Computed values

Task: estimate the HSE06 result for nitrogen substituting for oxygen in cubic Y2O3 (Ia-3).
Answer: total magnetisation (charge state +4) 1 Bohr magnetons, total magnetisation (charge state +2) 1 Bohr magnetons, total magnetisation (charge state 0) 1 Bohr magnetons and total magnetisation (charge state -1) 0 Bohr magnetons

Task: estimate the r²SCAN result for the (10-11) surface of SrV6O11 (P63/mmc) (ending in half a plane of O over V).
Answer: work function Φ 3.73 eV

Q: What does r²SCAN with HSE06 band edges give for rhombohedral Ca3SiO5 (R3m) (remark: only lower bounds; The perfect crystal gains by a distortion that a defect or a carrier set off in another calculation, so it is probably unstable at 0 K, and these numbers are for the undistorted form)?
A: The p-type pinning level above the valence band edge is 0.73 eV and the depth of the n-type pinning level below E_C is 0.33 eV.

Q: What does r²SCAN with HSE06 band edges give for Zr vacancy in ZrO2 (Pca21) (remark: further charges may be stable)?
A: The transition level ε(2+/1+) measured from the VBM is 0.29 eV, the transition level ε(2+/1+) measured down from the CBM is 5.21 eV, the transition level ε(1+/1−) measured from the VBM is 1.37 eV, the transition level ε(1+/1−) measured down from the CBM is 4.12 eV, the transition level ε(1−/2−) measured from the VBM is 1.77 eV and the transition level ε(1−/2−) measured down from the CBM is 3.73 eV.

Task: estimate the r²SCAN with HSE06 band edges result for Rh vacancy in RhSbP (P21/c) (remark: further charges may be stable).
Answer: unpaired-electron count n_unp at a net charge of 0 1

Task: estimate the r²SCAN with HSE06 band edges result for a vanadium vacancy defect in Ba3V2O8 (R-3m) (under the most favorable growth conditions for the defect) (remark: further charges may be stable).
Answer: formation energy with the Fermi level at midgap 3.53 eV

Q: What does r²SCAN give for a statistically disordered mixed crystal of Cr3.75W1.25Si3 (I4/mcm)?
A: The formation energy from the elements is -0.17 eV atom⁻¹.

Task: estimate the r²SCAN result for a (10-11) slab of WRu3 (P63/mmc) (top layer 2 Ru, then WRu).
Answer: Δz of surface Ru (positive away from the slab center) -0.13 Å

Task: estimate the r²SCAN result for Cu at infinite dilution in TaAs (I41md) (remark: it replaces Ta).
Answer: enthalpy of solution at saturation 2.31 eV and solute relaxation volume 1.3 Å³ per solute atom

Q: What does r²SCAN with HSE06 band edges give for Zr vacancy in Zr3SiO8 (I-42m) (site 4d at 0 0.5 0.25, in the growth that favours it most) (remark: further charges may be stable)?
A: The E_form at the VBM (q = +1) is 5.67 eV, the E_form at the VBM (q = 0) is 7.14 eV, the E_form at the VBM (q = -1) is 8.81 eV, the E_form at the VBM (q = -2) is 10.70 eV, the E_form at the VBM (q = -3) is 12.19 eV and the E_form at the VBM (q = -4) is 13.92 eV.

Q: What does r²SCAN give for a neutral germanium vacancy defect in ordered Sn0.5Ge0.5O2 (Cmmm) (Ge-rich conditions)?
A: The E_f is 11.14 eV.

Q: What does r²SCAN with HSE06 band edges give for Mg on Ga's site in Sr2GaTaO6 (I4/m)?
A: The transition level ε(0/1−) measured from the VBM is 0.56 eV and the transition level ε(0/1−) measured down from the CBM is 5.10 eV.

Task: estimate the r²SCAN+rVV10 with HSE06 band edges result for lead substituting for bismuth in Ba2BiInS5 (Cmc21) (under the most favorable growth conditions for the defect).
Answer: formation energy with the Fermi level at midgap 0.04 eV

Q: What does HSE06 give for the carbon–carbon complex (C(O)–C(O)) in corundum (Al2O3) (remark: a level of C_O–C_O may be missing)?
A: The transition level ε(2+/1+) measured from the VBM is 3.58 eV, the transition level ε(2+/1+) measured down from the CBM is 4.53 eV, the transition level ε(1+/0) measured from the VBM is 4.10 eV, the transition level ε(1+/0) measured down from the CBM is 4.00 eV, the transition level ε(0/1−) measured from the VBM is 4.80 eV and the transition level ε(0/1−) measured down from the CBM is 3.31 eV.

Q: What does r²SCAN with HSE06 band edges give for barium substituting for rubidium in Rb2Na3ReO6 (C2/m) (under the most favorable growth conditions for the defect) (remark: further charges may be stable)?
A: The E_form at the VBM (q = +1) is -2.48 eV and the E_form at the VBM (q = 0) is 0.08 eV.

Q: What does r²SCAN give for a statistically disordered mixed crystal of Cu0.5Ag0.5CrSe2 (R3m)?
A: The heat of mixing is 18.6 meV/atom, the mixing enthalpy interaction parameter is 0.297 eV per shared site, the net spin magnetic moment per atom is 0.00 μB/atom, the crystallographic density D_x is 6.09 g/cc and the deviation from Vegard's law, (V − V_Vegard)/V_Vegard is 0.1 %.

Q: What does r²SCAN+rVV10 give for a (111) slab of CsAuCl4 (C2/c) (top layer Cl, then Cl, Cl, Cl and Cs, from the bulk band edges)?
A: The ionization potential (IP) is 7.43 eV.

Task: estimate the DD-RSH-CAM result for a sodium-on-tin antisite in K3Na2SnP3 (Cmce).
Answer: transition level ε(3+/2+) measured from the VBM 0.08 eV, transition level ε(3+/2+) measured down from the CBM 2.18 eV, transition level ε(2+/1+) measured from the VBM 0.76 eV, transition level ε(2+/1+) measured down from the CBM 1.50 eV, transition level ε(1+/1−) measured from the VBM 0.89 eV and transition level ε(1+/1−) measured down from the CBM 1.37 eV

Q: What does r²SCAN+U give for a (001) slab of Mg4W2O9 (C2/c) (top layer Mg, then 3 O)?
A: The occupied surface-state level above the bulk VBM is 0.11 eV and the average surface stress (f_xx + f_yy)/2 (positive in tension) is -2.5 N/m.

Task: estimate the r²SCAN result for a (001) slab of RuSi2 (Cmce) (top layer a half-occupied layer of Si, then 2 Ru).
Answer: work function Φ 4.51 eV

Task: estimate the r²SCAN with HSE06 band edges result for an oxygen vacancy defect in Ruddlesden-Popper Sr2SnO4 (I4/mmm) (lattice site 4e (0, 0, 0.16), growth environment where the defect forms most readily) (remark: further charges may be stable).
Answer: E_form at the VBM (q = +2) -4.11 eV, E_form at the VBM (q = +1) -1.22 eV and E_form at the VBM (q = 0) 1.54 eV

Task: estimate the r²SCAN with HSE06 band edges result for Sn on Sb's site in half-Heusler VRuSb (F-43m) (in the growth that favours it most).
Answer: E_form at the VBM (q = 0) 1.08 eV and E_form at the VBM (q = -1) 1.09 eV

Q: What does r²SCAN give for the (011) surface of Y4Ni3Al (Pmm2) (ending in Y over Y and Ni)?
A: The work function Φ is 3.00 eV.

Task: estimate the r²SCAN result for a (100) slab of AgInW2O8 (P2/c) (top layer a half-occupied layer of Ag, then O).
Answer: Δz of surface Ag (positive away from the slab center) -0.32 Å